Calculated properties

Na₂Sc₄S₅ [No. 164] by r2SCAN+rVV10 -> net magnetic moment μ 0.0 μB/atom
Mg₂CdZn₇Te₂O₁₆ [No. 20] by DFT-HSE06 -> net magnetic moment μ 0.0 μB/atom
NiZn₂₀Si₁₉P₄₀ [No. 1] by DFT-r2SCAN -> net magnetic moment μ 0.0 μB/atom
Sc6Ga2N [Fm-3m] by DFT-r2SCAN (remark: the magnetic order is undecided) -> net magnetic moment μ 0.1 μB/atom